Calculated properties

Compound, Symmetry, Case, Method, Remark, Result
SrPdSi3, Fmm2, -, DFT-LDA, -, density of states within about 0.4 eV of the Fermi energy 0.321 states/eV per atom
Sn3Ge5Si4, Pm, "B on the Si site (next to 3 Ge and 1 Si), 25% B", DFT-LDA, -, density of states within about 0.4 eV of the Fermi energy 0.179 states/eV per atom
Ti2Cu3Al3, Pmmm, -, DFT (PBEsol), -, density of states within about 0.4 eV of the Fermi energy 0.722 states/eV per atom
ordered TiSi0.5Ge1.5, C222, -, TM, -, density of states within about 0.4 eV of the Fermi energy 0.385 states/eV per atom
Pt2AgB, P2_1/m, "Pb on the Ag site, 1 in 8", r2SCAN meta-GGA, -, density of states within about 0.4 eV of the Fermi energy 0.269 states/eV per atom
MgYPd2, P4/mmm, -, HSE06 hybrid DFT, -, density of states within about 0.4 eV of the Fermi energy 0.338 states/eV per atom
LaRhSi2, P2_1/m, "neutral Rh antisite on the Si site (3-fold site), 32-atom cell", HSEsol, -, density of states within about 0.4 eV of the Fermi energy 0.358 states/eV per atom
Sc4GeSe3, I4/mmm, "neutral N interstitial defect, 32-atom cell", HSE06 hybrid DFT, -, density of states within about 0.4 eV of the Fermi energy 0.289 states/eV per atom
ZrPtPd2, P4/mmm, "neutral missing Pt atom, 32-atom cell", r²SCAN+SOC, "doubtful: the average over energy may be far from the value at the Fermi level itself, and can even change the other way", density of states within about 0.4 eV of the Fermi energy 0.447 states/eV per atom
ScTiCu4Al2, P4/mmm, -, DFT-LDA, -, density of states within about 0.4 eV of the Fermi energy 0.331 states/eV per atom
Hf10In3Sb3, P-62m, "Zn on the In site, 1 in 6", HSE06 hybrid DFT, -, density of states within about 0.4 eV of the Fermi energy 0.441 states/eV per atom
Sc4Ru2NiGa, R-3m, "Pb on the Ga site, 1 in 4", HSE06 hybrid DFT, -, density of states within about 0.4 eV of the Fermi energy 0.379 states/eV per atom
SrLaCu2Ga12, I4/mmm, -, AM05, -, density of states within about 0.4 eV of the Fermi energy 0.248 states/eV per atom
CaFeB, P4/nmm, "neutral Ca interstitial, 24-atom cell", r2SCAN meta-GGA, -, density of states within about 0.4 eV of the Fermi energy 0.540 states/eV per atom; spin polarization P close to the Fermi level -35.12 %; total magnetic moment per cell 6.696 μ_B; highest spin moment of any atom 1.091 μ_B
SrAgO2, P4/mmm, "Au on the Ag site, 1 in 8", SG4, -, density of states within about 0.4 eV of the Fermi energy 0.140 states/eV per atom
La2ScPt4Al3, P-4m2, -, HSE06 hybrid DFT, -, density of states within about 0.4 eV of the Fermi energy 0.551 states/eV per atom
Ca3Cu2Ga9, C2/m, "neutral Ga vacancy (8-fold site), 28-atom cell", DFT (PBEsol), -, density of states within about 0.4 eV of the Fermi energy 0.326 states/eV per atom
Sn3Ge7Si6, Cm, "neutral Sn vacancy (site 3 of 3), 32-atom cell", r²SCAN+SOC, -, density of states within about 0.4 eV of the Fermi energy 0.131 states/eV per atom
In3AsSb2, Cm, "neutral As antisite on the Sb site (next to 5 In and 1 Sb), 24-atom cell", r2SCAN meta-GGA, -, density of states within about 0.4 eV of the Fermi energy 0.323 states/eV per atom
Ba2TiRuO6, Fm-3m, -, DFT (PBEsol), -, density of states within about 0.4 eV of the Fermi energy 0.532 states/eV per atom
Mg3RuZn8, P3m1, "Sn substituting for Mg (next to 1 Mg, 3 Ru and 12 Zn), 1 in 9", SOGGA, -, density of states within about 0.4 eV of the Fermi energy 0.257 states/eV per atom
ScCo4Au, F-43m, "neutral Au antisite on the Co site, 24-atom cell", DFT (PBEsol), -, density of states within about 0.4 eV of the Fermi energy 1.198 states/eV per atom; spin polarization P close to the Fermi level -68.56 %; total magnetic moment per cell 19.98 μ_B; highest spin moment of any atom 1.454 μ_B
Cu2InSe2S, Cc, -, HSE12, -, density of states within about 0.4 eV of the Fermi energy 0.361 states/eV per atom
IrRhNi2, P4mm, "Mn on the Ni site (next to 4 Ir and 8 Ni), 1 in 16", DFT (PBEsol), -, density of states within about 0.4 eV of the Fermi energy 1.491 states/eV per atom; spin polarization P close to the Fermi level -6.44 %; total magnetic moment per cell 5.763 μ_B; highest spin moment of any atom 2.603 μ_B